formula, symmetry, theory, formation energy per atom [eV/atom], measured
Pt3AlO2, P-3m1, r2SCAN meta-GGA, -1.37, -
Hf2OsTe2, "R-3m, No. 166", r2SCAN meta-GGA, -0.39, -
Mg(BrO3)2, "P21/c, No. 14", r2SCAN meta-GGA, -0.49, -
AlP, "I-43d, No. 220", r2SCAN meta-GGA, -0.50, "AlP (F-43m): formation enthalpy = -166.5 kJ/mol, or -0.8628 eV/atom (single crystal, 298 K)"
RhSeCl, "P63mc, No. 186", r²SCAN+rVV10, -0.76, -
CoTeO3, "Pnma, No. 62", r²SCAN+rVV10, -1.15, -
tetragonal KO2, -, r2SCAN meta-GGA, -0.93, "formation enthalpy = -284.5 kJ/mol (tetragonal, 298 K)"
ZnNiCo3O8, "Cm, No. 8", r²SCAN+U, -1.02, -
Na4FeOF4, P-1, r²SCAN+U, -2.59, -
Tl2Hg3S4, "C2, No. 5", r²SCAN+rVV10, -0.25, -
Lu3Ta2O9(OH), "Pc, No. 7", r²SCANh, -3.35, -
MnF3, "Fm-3m, No. 225", r²SCAN+U, -2.75, MnF3 (C2/c): formation enthalpy = -1071.1 kJ/mol (298 K)
KSrCoF6, C2/m, r²SCAN+U, -3.07, -
Mn3FeCrS5, C2221, r²SCAN+rVV10, -0.89, -
TlHgS2, "I222, No. 23", optB88-vdW, -0.20, -
FeNpO4, P2/c, r2SCAN meta-GGA, -2.55, -